Calculated properties

Q: What does r2SCAN give for AlGaV₂O₈ [Cm] (remark: doubtful: two programs disagree under PBEsol)?
A: The hole effective mass (harmonic mean over directions) is 2.397 m0.

Task: estimate the LDA result for AlPbO3 [P-31m].
Answer: hole effective mass (harmonic mean over directions) 0.274 m0

Q: What does rVV10 give for Mg₄BrClI₆ [Cm]?
A: The hole effective mass (harmonic mean over directions) is 0.654 m0, the polycrystalline shear modulus in the Voigt-Reuss-Hill approximation is 9.99 GPa, the VRH Young's modulus is 25.53 GPa, the max. Γ phonon freq. (computed cell) is 262.4 cm-1, the alloy formation enthalpy from the Pm parent compounds Mg₂BrI₃ and Mg₂ClI₃ is 0.030 meV per atom and the ν (Hill average) is 0.278.

Task: estimate the r2SCAN+D3(BJ) result for Y₄O₄I₃Br [Cm] (remark: doubtful).
Answer: hole effective mass (harmonic mean over directions) 0.943 m0

Q: What does r2SCAN give for Cd₂PbS₂Te [P3m1]?
A: The hole effective mass (harmonic mean over directions) is 0.349 m0.

Q: What does HISS give for Cs₂CrF₅ [P4/mmm]?
A: The hole effective mass (harmonic mean over directions) is 4.655 m0, the polycrystalline shear modulus in the Voigt-Reuss-Hill approximation is 14.67 GPa, the VRH Young's modulus is 36.96 GPa, the max. Γ phonon freq. (computed cell) is 581.2 cm-1, the maximum atom-resolved spin moment is 2.570 Bohr magnetons and the ν (Hill average) is 0.260.

Task: estimate the rSCAN result for CaLaAgSe₃ [P2₁/m].
Answer: hole effective mass (harmonic mean over directions) 0.694 m0

Q: What does PBEsol give for ScNaSSe [R3m] (remark: doubtful)?
A: The hole effective mass (harmonic mean over directions) is 0.425 m0.

Q: What does r2SCAN give for NaScTe₂ [R3̄m]?
A: The hole effective mass (harmonic mean over directions) is 0.306 m0.

Q: What does PBEsol give for CaZn₃S₂Se₂ [Amm2]?
A: The hole effective mass (harmonic mean over directions) is 0.424 m0.

Q: What does r2SCAN give for Na₄Ta₃NbO₁₂ [Im3̄m] (remark: doubtful)?
A: The hole effective mass (harmonic mean over directions) is 1.601 m0.

Q: What does AM05 give for ZrTi₃N₄O₂ [Amm2] (remark: doubtful)?
A: The hole effective mass (harmonic mean over directions) is 0.502 m0.

Task: estimate the r2SCAN result for Cs₂SiAsP [Ima2].
Answer: hole effective mass (harmonic mean over directions) 0.788 m0, max. Γ phonon freq. (computed cell) 460.7 cm-1 and alloy formation enthalpy from the Ibam parent compounds Cs₂SiP₂ and Cs₂SiAs₂ 2.301 meV per atom

Q: What does LDA give for K₂PdS₂ [Cmc2₁] (remark: doubtful)?
A: The hole effective mass (harmonic mean over directions) is 1.519 m0.

Q: What does LDA give for AlVO₄ (aluminum orthovanadate) [Cmcm]?
A: The hole effective mass (harmonic mean over directions) is 1.825 m0.

Task: estimate the r2SCAN+D3(BJ) result for MgAu₂GeS₂Se₂ [C2].
Answer: hole effective mass (harmonic mean over directions) 0.410 m0

Task: estimate the PBEsol+SOC result for K₃PSe₃S [Cm].
Answer: hole effective mass (harmonic mean over directions) 2.464 m0

Task: estimate the r2SCAN+D3(BJ) result for BiSb₃S₄Te₂ [Cm].
Answer: hole effective mass (harmonic mean over directions) 0.649 m0, polycrystalline shear modulus in the Voigt-Reuss-Hill approximation 18.02 GPa, VRH Young's modulus 44.76 GPa, max. Γ phonon freq. (computed cell) 263.0 cm-1 and ν (Hill average) 0.242

Task: estimate the mTASK result for Mg₂AlTaO₆ [Fm3̄m] (remark: doubtful).
Answer: hole effective mass (harmonic mean over directions) 1.290 m0

Q: What does r2SCAN+D3(BJ) give for ScAlCl₆ [C2]?
A: The hole effective mass (harmonic mean over directions) is 1.602 m0.

Q: What does MGGAC give for AgBO2 [C2/c]?
A: The hole effective mass (harmonic mean over directions) is 1.936 m0.

Q: What does HSE06 give for BeMn₃Se₄ [Cm]?
A: The hole effective mass (harmonic mean over directions) is 0.904 m0 and the maximum atom-resolved spin moment is 4.489 Bohr magnetons.

Task: estimate the r2SCAN result for Cs2Li2TiTe4 [C222].
Answer: hole effective mass (harmonic mean over directions) 0.755 m0

Task: estimate the r2SCAN result for Sc₂In₂YN₅ [R3m].
Answer: hole effective mass (harmonic mean over directions) 0.431 m0

Task: estimate the SG4 result for HfPtO₄ [I4₁md].
Answer: hole effective mass (harmonic mean over directions) 1.541 m0, polycrystalline shear modulus in the Voigt-Reuss-Hill approximation 81.61 GPa, VRH Young's modulus 219.8 GPa, elastic stiffness coefficient c11 457.4 GPa and elastic stiffness coefficient c12 24.40 GPa

Task: estimate the AM05 result for RbAlPH [P63mc].
Answer: hole effective mass (harmonic mean over directions) 0.828 m0

Task: estimate the LDA (VWN) result for MgGeN₂ (magnesium germanium nitride) [P3m1] (remark: doubtful: the gap is so narrow that the bands may be inverted).
Answer: hole effective mass (harmonic mean over directions) 0.415 m0

Q: What does BEEF-vdW give for K₂CaTiS₄ [P2/m]?
A: The hole effective mass (harmonic mean over directions) is 0.546 m0, the polycrystalline shear modulus in the Voigt-Reuss-Hill approximation is 27.49 GPa, the VRH Young's modulus is 67.80 GPa, the ν (Hill average) is 0.233 and the polycrystalline longitudinal elastic wave velocity vl is 5.609 km/s.

Task: estimate the r2SCAN result for CuZnVO₄ [Cmcm] (remark: doubtful).
Answer: hole effective mass (harmonic mean over directions) 3.356 m0

Q: What does r2SCAN give for Mg₂Cd₄SeSTe₄ [C2]?
A: The hole effective mass (harmonic mean over directions) is 0.491 m0, the polycrystalline shear modulus in the Voigt-Reuss-Hill approximation is 17.43 GPa, the VRH Young's modulus is 46.75 GPa, the max. Γ phonon freq. (computed cell) is 288.2 cm-1, the alloy formation enthalpy from the C2 parent compounds MgCd₂SeTe₂ and MgCd₂STe₂ is -0.176 meV per atom and the ν (Hill average) is 0.341.

Q: What does r2SCAN give for Ga2AlPAs2 [Imm2]?
A: The hole effective mass (harmonic mean over directions) is 0.217 m0.

Q: What does PBEsol give for Cu₂MnTiS₂Se₂ [Fmm2] (remark: not the ground state)?
A: The hole effective mass (harmonic mean over directions) is 0.362 m0, the polycrystalline shear modulus in the Voigt-Reuss-Hill approximation is 15.07 GPa, the VRH Young's modulus is 42.44 GPa, the maximum atom-resolved spin moment is 3.956 Bohr magnetons, the ν (Hill average) is 0.408 and the polycrystalline longitudinal elastic wave velocity vl is 4.544 km/s.